Formula, System, Functional, Remark, Result
Al[N(CH3)2]3 adsorbate on Al3Sc(111) with mixed Al/Sc termination, -, rev-vdW-DF2, this method missed its lab check, "energy of adsorption (negative = exothermic) -2.03 eV; E_f (vs. Al(s), CH4(g), NH3(g), H2(g)) 2.94 eV"
N2/fluorinated m-HfO2(-111) (18.3 F nm⁻²), "undissociated, 0.76 molecules/nm²", RPBE-D3//r²SCAN+rVV10, "not checked against measurements; the surface is metastable, as it has a lower form", "adsorption energy, defined as E(adsorbate/surface) − E(surface) − E(free adsorbate) -0.05 eV"
"EtSH adsorbed on Si(100)-(2×1), with one NH2 and one H on each dimer, and every NH2 on the same side of the row", "undissociated, 0.85 molecules/nm²", RPBE-D3//r²SCAN+rVV10, not checked against measurements, "adsorption energy, defined as E(adsorbate/surface) − E(surface) − E(free adsorbate) -0.38 eV"
Al(Me-amd)Cl2 adsorbed on Al-terminated θ-CuAl2(001), "Me-amd: N,N'-dimethylacetamidinate", RPBE//rev-vdW-DF2, the same calculation in rev-vdW-DF2 missed its lab check, "energy of adsorption (negative = exothermic) -0.13 eV; energy of formation from Al(s), CH4(g), NH3(g), HCl(g) and H2(g) 1.88 eV"
"EtOH adsorbed on fluorinated α-Al2O3(0001), with 15.3 bridging F per nm²", "undissociated, 0.73 molecules/nm²", RPBE-D3//r²SCAN+rVV10, not checked against measurements, "adsorption energy, defined as E(adsorbate/surface) − E(surface) − E(free adsorbate) -0.25 eV"
MoO2I2 adsorbate on Mo(321), -, optB88-vdW//rev-vdW-DF2, the same calculation in rev-vdW-DF2 missed its lab check, "energy of adsorption (negative = exothermic) -6.90 eV; E_f (vs. Mo(s), HI(g), H2O(g), H2(g)) -7.81 eV"
HCl adsorbed at bare 4H-SiC (11-20), "undissociated, 0.93 molecules/nm²", RPBE-D3//r²SCAN+rVV10, "the same calculation in r2SCAN+rVV10 missed its lab check; at best metastable, as a reacted form is lower in r2SCAN+rVV10", "adsorption energy, defined as E(adsorbate/surface) − E(surface) − E(free adsorbate) -0.40 eV"
CH2F2 on amorphous SiO2 with 4.1 OH/nm², "undissociated, 0.69 molecules/nm²", HSE06-D3//r²SCAN+rVV10, "the same calculation in r2SCAN+rVV10 missed its lab check; one small patch, and a learned potential made the glass; the surface is metastable, as it has a lower form", "adsorption energy, defined as E(adsorbate/surface) − E(surface) − E(free adsorbate) -0.47 eV"